Calculated properties

When AuPdSnBi (P3m1, trigonal) is calculated with GGA-PBE, the ΔH_f is -0.20 eV per atom. We ran GGA-PBE on NbRuN2 (P-6) (remark: doubtful: it includes the strain energy of another functional's geometry) and found that its ΔH_f is -0.30 eV per atom. When CdHgZnS₃ (Imm2, orthorhombic) is calculated with AM05 (remark: doubtful: it includes the strain energy of another functional's geometry), the ΔH_f is -0.53 eV per atom. When GePb2 (P-3m1) is calculated with PET-OMat-S (machine-learned potential), the ΔH_f is 0.28 eV per atom. When Re₂SeTe₃ (P3m1, trigonal) is calculated with rev-vdW-DF2, the ΔH_f is 0.16 eV per atom. We ran GGA-PBE on BaMn₉Sn₄ (I4/mcm, tetragonal) and found that its ΔH_f is 0.10 eV per atom. When TaV2N3 (P-6m2) is calculated with MACE-MPA-0 (machine-learned potential), the ΔH_f is -0.96 eV per atom. When DyBi₂O₄I (P4/mmm, tetragonal) is calculated with GGA-PBE, the ΔH_f is -1.90 eV per atom.